Simulation summary

rev-vdW-DF2 run on HgTaF6 (P-1) finished: magnetic moment per atom = 0.00 μ_B/atom
DFT-r2SCAN run on cubic KMgH3 (potassium magnesium hydride) (#221) finished: magnetic moment per atom = 0.00 μ_B/atom
r²SCAN+rVV10 run on monoclinic HgNbSe3 (#4) (remark: the magnetic order is undecided) finished: magnetic moment per atom = 0.18 μ_B/atom
DFT-r2SCAN run on monoclinic CaGa5Si3 (#12) finished: magnetic moment per atom = 0.00 μ_B/atom
DFT-r2SCAN run on Ca3Fe4Ru2Si6 (C2/m) finished: magnetic moment per atom = 0.00 μ_B/atom
DFT-r2SCAN run on orthorhombic ZnTi6N4 (#63) finished: magnetic moment per atom = 0.00 μ_B/atom
DFT-r2SCAN run on cubic Ba4Be3Si20 (#223) finished: magnetic moment per atom = 0.00 μ_B/atom
DFT-r2SCAN run on triclinic SrMo2O7 (#1) finished: magnetic moment per atom = 0.00 μ_B/atom
r²SCANh run on orthorhombic ZnHfWO6 (#60) finished: magnetic moment per atom = 0.00 μ_B/atom
DFT-r2SCAN run on orthorhombic Cr5B (#47) finished: magnetic moment per atom = 0.09 μ_B/atom
DFT-r2SCAN run on trigonal SrScBrO6 (#149) finished: magnetic moment per atom = 0.00 μ_B/atom
DFT-r2SCAN run on tetragonal InGaO2 (#107) finished: magnetic moment per atom = 0.00 μ_B/atom
r²SCAN+rVV10 run on monoclinic ZnRh2SnO6 (#4) finished: magnetic moment per atom = 0.00 μ_B/atom
DFT-r2SCAN run on CuGa3O6 (P-1) finished: magnetic moment per atom = 0.00 μ_B/atom
DFT-r2SCAN run on LaNb3Ga2B4 (Pmmm) finished: magnetic moment per atom = 0.00 μ_B/atom
DFT-HSE06 run on orthorhombic MgCdGe2P4 (#17) finished: magnetic moment per atom = 0.00 μ_B/atom
r²SCAN+rVV10 run on hexagonal BiSi2Se6 (#193) finished: magnetic moment per atom = 0.00 μ_B/atom
DFT-r2SCAN run on FeNiB (Pnma) finished: magnetic moment per atom = 0.93 μ_B/atom
DFT-r2SCAN run on HfMnNiZn2Ge4 (Amm2) finished: magnetic moment per atom = 0.02 μ_B/atom
DFT-r2SCAN run on tetragonal ScTa2Mo2Co10Zn5 (#139) (remark: the magnetic order is undecided) finished: magnetic moment per atom = 0.07 μ_B/atom
r²SCAN+rVV10 run on triclinic Ag2CuSbO4 (#1) (remark: the magnetic order is undecided) finished: magnetic moment per atom = 0.10 μ_B/atom
r²SCAN+rVV10 run on monoclinic ScNiZn3Bi4 (#6) finished: magnetic moment per atom = 0.00 μ_B/atom
r²SCAN+U run on trigonal Cu2AlCrO4 (#164) finished: magnetic moment per atom = 0.00 μ_B/atom
DFT-r2SCAN run on SrRhO3 (Pnma) finished: magnetic moment per atom = 0.20 μ_B/atom
DFT-r2SCAN run on hexagonal Lu2Fe3Co4B3 (#191) (remark: the magnetic order is undecided) finished: magnetic moment per atom = 0.71 μ_B/atom
r²SCAN+U run on monoclinic CoThCl6 (#14) (remark: the magnetic order is undecided) finished: magnetic moment per atom = 0.38 μ_B/atom
r²SCAN+U run on monoclinic La2NiInO6 (#14) (remark: the magnetic order is undecided) finished: magnetic moment per atom = 0.10 μ_B/atom
r²SCAN+rVV10 run on tetragonal La2Ni2Se5 (#123) finished: magnetic moment per atom = 0.00 μ_B/atom
DFT-r2SCAN run on monoclinic CaMg5Bi3 (#10) finished: magnetic moment per atom = 0.00 μ_B/atom
r²SCAN+rVV10 run on CoIr2S5 (Pmn21) finished: magnetic moment per atom = 0.00 μ_B/atom
r²SCAN+U run on tetragonal FeSbO4 (ferric antimonate) (#113) finished: magnetic moment per atom = 0.00 μ_B/atom
DFT-r2SCAN run on MnCo2B (Amm2) finished: magnetic moment per atom = 0.00 μ_B/atom